Calculated properties

- Ni2GeP in Pbcm, (212) slab, spin-restricted: r²SCAN surface energy γ 1.3 J/m2
- Tl3HoS3 in P21/m, (001) slab: r2SCAN+rVV10 surface energy γ 0.2 J/m2